According to optB86b-vdW, K2CuNbS4 (Fddd) has a computed maximum gap around the Fermi energy of 1.982 eV and a computed E_gap (HOMO-LUMO) of 1.982 eV.
At the HSEsol level, the (010) facet of PdAu6In2 (C2/m) (t_film = 4.1 Å) (remark: doubtful: the cells may differ in a second way, such as a distortion that only some of them made, so their differences needn't come from the stated change) shows a density of states N(E) averaged over approximately EF ± 0.2 eV of 0.176 states/eV per atom.
According to r2SCAN meta-GGA, the (11-20) facet of ordered Mg0.5Cd0.5Te (R3m) (t_film = 9.2 Å) has an EA of 3.42 eV.
At the SevenNet-0 (machine-learned potential) level, a neutral Ge_i center in La4Ge3 (I-43d) (28-atom supercell, La-rich conditions) shows a formation energy E_f of 2.20 eV.
According to r2SCAN+D3(BJ)-ATM, the (110) facet of CaMgLa2 (P4/mmm) (t_film = 5.7 Å) (remark: doubtful) has a density of states N(E) averaged over approximately EF ± 0.2 eV of 0.997 states/eV per atom.
According to HSE06 hybrid DFT, Li2SiSe2S (Cmc21) has an atomic volume of 21.7 Å^3/atom.
At the AM05 level, Cu3VSeS3 (R3m) shows an average electron effective mass of 1.65 m_0.
According to HSE06 hybrid DFT, YTiO3 (R3c) (remark: doubtful) has a computed band-gap energy of 1.60 eV. When YTiO3 (perovskite, Pnma) is measured, the band gap is 1.0 eV (Mott insulator).
At the HSE06 hybrid DFT level, the (10-10) surface of Rb2AgRhCl6 (P-3m1) (12.0 Å film) shows a computed band-gap energy of 3.16 eV.
At the r2SCAN meta-GGA level, a Sb_Mg center in MgCd3Zn2O6 (Pm) (1/4 substitution) shows a lattice constant a of 5.935 Å, a lattice constant b of 3.397 Å, a c-axis length of 8.407 Å, an average of the 4 shortest interatomic distances from the doping site of 2.126 Å and a change in average atomic volume of 1.545 %.
At the HSE06 hybrid DFT level, the (010) surface of Co6Ni3Cu (Amm2) (12.3 Å film) shows a density of states N(E) averaged over approximately EF ± 0.2 eV of 0.224 states/eV per atom, a spin polarization ratio near the Fermi energy of -12.31 % and a maximum local spin moment of 2.170 μ_B.
According to SevenNet-0 (machine-learned potential), RbKBi2O4 (C2) has a lowest zone-center optical phonon frequency (negative if imaginary) of 51.66 cm-1.
At the r2SCAN+rVV10 level, the (110) facet of GaNbO4 (I41md) (t_film = 7.0 Å) shows an IP of 8.15 eV.
At the HSE06 hybrid DFT level, Ba2ZnNAs (P21/m) shows a formation energy of -0.82 eV per atom.
At the r2SCAN meta-GGA level, AgBi2O3F (P21/m) shows an atomic volume of 16.5 Å^3/atom.
At the SCAN+rVV10 level, a neutral V_F center (site 5 of 6) in BaBi2F12 (P-1) (supercell size: 30 atoms) shows a net μ_spin per cell of 1 μ_B and a maximum local spin moment of 0.224 μ_B.